First-principles data

1. Sr3IrO6(010) surface in P21/c: r2SCAN meta-GGA surface formation energy 1.2 J/m^2
2. ReB in P-6m2, (11-21) surface: GGA-PBEsol surface formation energy 3.7 J/m^2
3. OF2(110) surface in Aea2: r2SCAN+rVV10 surface formation energy 0.1 J/m^2
4. BeAl2SiN4 in I-4, (100) surface: r2SCAN meta-GGA surface formation energy 4.5 J/m^2
5. NiO2(311) surface in Fd-3m, spin-paired calculation: r2SCAN+U surface formation energy 1.8 J/m^2
6. Sn4Sb(01-15) surface in R-3m: r2SCAN meta-GGA surface formation energy 0.3 J/m^2
7. Y2CS(10-11) surface in P63/mmc: r2SCAN meta-GGA (remark: may be polar) surface formation energy 1.4 J/m^2
8. InGeTe2(10-1) surface in P21/c: r2SCAN+rVV10 (remark: perhaps lowered by a distortion) surface formation energy 0.3 J/m^2
9. TlSn2Br5(100) surface in I4/mcm: r2SCAN+rVV10 surface formation energy 0.3 J/m^2
10. Zn9Ga4Te11(100) surface in Cm: r2SCAN meta-GGA surface formation energy 0.3 J/m^2
11. Rb4SnO4 in P-1, (01-1) surface: r2SCAN meta-GGA surface formation energy 0.3 J/m^2
12. half-Heusler ZrNiGe(311) surface, spin-paired calculation: r2SCAN meta-GGA (remark: may be polar) surface formation energy 2.3 J/m^2
13. V3CoBe3B2(11-22) surface in P-62m, spin-paired calculation: r2SCAN meta-GGA surface formation energy 3.3 J/m^2
14. LuBiTe3(101) surface in Fddd: r2SCAN meta-GGA surface formation energy 0.2 J/m^2
15. ScGaNb2O8(40-1) surface in Cm: r2SCAN meta-GGA surface formation energy 0.9 J/m^2
16. YMg3As3(11-23) surface in R-3: r2SCAN meta-GGA surface formation energy 0.6 J/m^2